WC gives the rocksalt NY(001) surface (4.9 Å thick film) an ionization energy of 2.7 eV.
LDA gives a neutral missing S atom (VS) in a sheet of MoS$_{2}$ (+1.5% in-plane biaxial strain, 36-atom supercell) an ionization energy of 6.0 eV.